First-principles data

At the r²SCAN on HSE06 geometries level, a Cl-on-C substitution complexed with a Ga-on-Si substitution in 4H-silicon carbide (4H polytype, charge -1, spin 1/2, on the hexagonal site of C and the hexagonal site of Si, about C1 symmetry, nucleus: Si with 3 C at 1.83 to 1.84 Å, 1 Cl at 2.45 Å and 3 Si at 2.63 to 2.64 Å, with the most spin) shows an atomic spin population (Voronoi partitioning) of 0.304 electrons.